Simulation summary

| Formula | System | Functional | Remark | ΔEB(In 3d) with respect to the pristine-film In average [eV] |
|---|---|---|---|---|
| amorphous oxide with a metal composition of In:Ga:Zn = 2:3:1 | In atom (with a share of the trapped electrons; neighbours O at 2.12, 2.22, 2.30 and 2.40 Å; nearest metal Ga at 2.75 Å; 1.8 Å from the defect) at an O vacancy (charge 0; the missing O was bonded to 1 In, 1 Ga and 1 Zn; nearest metals In at 1.8 Å, Ga at 2.0 Å, Zn at 2.2 Å, In at 3.3 Å and In at 3.5 Å) | r2SCAN ΔSCF | not checked against measurements; a learned potential made the glass; includes a lasting rearrangement of the glass | 0.07 |
| amorphous indium-gallium oxide (1:2 In:Ga) | In atom (with a share of the trapped electrons; neighbours O at 2.12, 2.19 and 2.28 Å; H at 2.18 Å; nearest metal In at 2.87 Å; 2.06 Å from the defect) at an O vacancy holding one H (charge -1; as H on metal; the missing O was bonded to 1 In and 2 Ga; nearest metals Ga at 1.8 Å, In at 2.1 Å, Ga at 2.4 Å, In at 3.0 Å and Ga at 3.6 Å) | r2SCAN ΔSCF | not checked against measurements; a learned potential made the glass; it may ionize in a larger cell; metals trap two of the electrons, and in HSE06 such forms are almost never as stable as charge +1; without the cell's charged background, about 0.2 eV higher per unit of positive charge | -0.69 |
| amorphous InGaZnO4 | In atom (with a share of the trapped electrons; neighbours O at 2.12, 2.13, 2.21 and 2.27 Å; nearest metal In at 2.83 Å; 1.78 Å from the defect) at an O vacancy with one H 3.5 Å away (charge -1; as H on metal; the missing O was bonded to 3 In and 1 Ga; the metals nearest to the vacant site are In at 1.6 Å, In at 1.8 Å, In at 2.2 Å, Zn at 3.5 Å and Ga at 3.6 Å) | HSE06 ΔSCF on r2SCAN geometries | not checked against measurements; a learned potential made the glass; metals trap two of the electrons, and in HSE06 such forms are almost never as stable as charge +1; without the cell's charged background, about 0.2 eV higher per unit of positive charge | -0.13 |